DFT results

| formula | symmetry | theory | result |
|---|---|---|---|
| Cu2MnTe2 | R-3m | HSE06+D3 | computed least direct gap 1.40 eV; density 7.08 g/cm³; energy above competing phases 0 meV/atom |
| TiSiSe3 | C2/m | r2SCAN+rVV10 | computed least direct gap 0.35 eV |
| Ga3AlSb2As2 | P-4m2 | HSE | computed least direct gap 0.99 eV |
| Li3Ti4PdPt3In3Sn | R3m | HSE | computed least direct gap 1.25 eV |